First-principles data

Crystal, System, Theory, Remark, Stable charge state with the Fermi level at the VBM of monoclinic HfO2 [e], Lowest-formation-energy charge state for E_F at the conduction band edge of m-HfO2 [e]
an O vacancy near the interface of monoclinic HfO2(001) on amorphous SiO2, "1.9 Å into the amorphous SiO2 from interface 2, at a site bonded to 2 Si", DFT-r2SCAN, one site in one model; shallow levels aren't counted; a nearby site is lower; a lower state of another sort isn't counted, 2, 0.00